Relaxed structures from a DFT study of the reaction PH3(g) → PH2* + H* (dissociative adsorption; PH2 goes to the Si atom and H to the Sb atom) at the two atoms of one dimer (bare Si and bare Sb) on clean Si(001)-2×1

They can include metastable forms and reference structures, such as a clean host or a free molecule. Learned potentials proposed many of the starting structures, and made any amorphous part.

A slab (H35PSbSi111, net moment 1 μB), relaxed in r2SCAN+rVV10 with the first 64 atoms held:
148
Lattice="15.3748 0 0 0 15.3748 0 0 0 25" pbc="T T F"
H 1.922 0.789 6
H 5.766 0.789 6
H 9.609 0.789 6
H 13.453 0.789 6
H 1.922 3.055 6
H 5.766 3.055 6
H 9.609 3.055 6
H 13.453 3.055 6
H 1.922 4.633 6
H 5.766 4.633 6
H 9.609 4.633 6
H 13.453 4.633 6
H 1.922 6.899 6
H 5.766 6.899 6
H 9.609 6.899 6
H 13.453 6.899 6
H 1.922 8.476 6
H 5.766 8.476 6
H 9.609 8.476 6
H 13.453 8.476 6
H 1.922 10.742 6
H 5.766 10.742 6
H 9.609 10.742 6
H 13.453 10.742 6
H 1.922 12.32 6
H 5.766 12.32 6
H 9.609 12.32 6
H 13.453 12.32 6
H 1.922 14.586 6
H 5.766 14.586 6
H 9.609 14.586 6
H 13.453 14.586 6
Si 1.922 1.922 6.968
Si 5.766 1.922 6.968
Si 9.609 1.922 6.968
Si 13.453 1.922 6.968
Si 1.922 5.766 6.968
Si 5.766 5.766 6.968
Si 9.609 5.766 6.968
Si 13.453 5.766 6.968
Si 1.922 9.609 6.968
Si 5.766 9.609 6.968
Si 9.609 9.609 6.968
Si 13.453 9.609 6.968
Si 1.922 13.453 6.968
Si 5.766 13.453 6.968
Si 9.609 13.453 6.968
Si 13.453 13.453 6.968
Si 0 1.922 8.327
Si 3.844 1.922 8.327
Si 7.687 1.922 8.327
Si 11.531 1.922 8.327
Si 0 5.766 8.327
Si 3.844 5.766 8.327
Si 7.687 5.766 8.327
Si 11.531 5.766 8.327
Si 0 9.609 8.327
Si 3.844 9.609 8.327
Si 7.687 9.609 8.327
Si 11.531 9.609 8.327
Si 0 13.453 8.327
Si 3.844 13.453 8.327
Si 7.687 13.453 8.327
Si 11.531 13.453 8.327
Si 3.887 -0.001 9.677
Si 7.648 0 9.674
Si 3.878 3.842 9.689
Si 7.651 3.842 9.692
Si 11.57 3.846 9.678
Si 15.34 3.843 9.679
Si 3.884 7.688 9.675
Si 7.655 7.687 9.675
Si 11.571 7.691 9.688
Si 15.333 7.69 9.691
Si 3.873 11.533 9.693
Si 7.654 11.532 9.693
Si 11.565 11.53 9.683
Si 15.326 11.531 9.676
Si 11.566 15.371 9.688
Si 15.339 15.373 9.688
Si 9.618 3.851 10.95
Si 1.93 7.689 10.94
Si 9.606 7.685 10.945
Si 1.899 11.531 10.946
Si 1.933 15.373 10.941
Si 9.598 15.373 10.94
Si 1.915 3.843 10.954
Si 9.616 11.521 10.964
Si 5.77 0 11.125
Si 5.762 3.835 11.148
Si 13.458 3.846 11.122
Si 5.772 7.689 11.116
Si 5.764 11.541 11.146
Si 13.45 11.529 11.131
Si 13.453 15.369 11.144
Si 13.45 7.694 11.157
Si 1.957 1.916 12.27
Si 9.618 1.917 12.255
Si 1.952 5.771 12.269
Si 9.646 5.777 12.267
Si 1.922 9.608 12.271
Si 9.642 9.591 12.281
Si 1.925 13.454 12.272
Si 9.609 13.456 12.276
Si 13.428 1.927 12.53
Si 5.752 5.778 12.529
Si 13.416 5.754 12.544
Si 5.755 9.605 12.528
Si 13.457 13.444 12.549
Si 5.774 1.904 12.552
Si 13.447 9.626 12.563
Si 5.774 13.467 12.55
Si 7.802 5.787 13.728
Si 3.744 1.813 13.797
Si 7.826 1.821 13.759
Si 0.092 1.94 13.761
Si 11.418 2.044 13.804
Si 11.397 5.644 13.801
Si 0.088 5.749 13.761
Si 3.737 5.874 13.796
Si 3.743 9.506 13.799
Si 7.785 9.573 13.77
Si 0.105 9.732 13.811
Si 11.412 9.701 13.8
Si 0.108 13.33 13.812
Si 11.431 13.367 13.801
Si 3.747 13.561 13.802
Si 7.794 13.584 13.817
Si 10.55 0.018 14.521
Si 1.032 7.731 14.544
Si 2.867 11.535 14.53
Si 8.712 11.571 14.541
Si 1.031 15.332 14.544
Si 3.166 3.843 14.822
Si 8.601 3.819 14.756
Si 0.854 3.845 14.881
Si 8.429 7.672 14.976
Si 8.328 0.029 15.249
Si 10.927 11.542 15.222
Si 10.954 3.839 15.302
Si 3.253 7.694 15.261
Si 0.647 11.53 15.271
Si 3.248 15.371 15.262
Sb 11.033 7.676 15.412
H 6.133 3.827 16.756
P 7.544 3.805 16.791
H 7.804 2.679 17.593
H 7.835 4.87 17.664
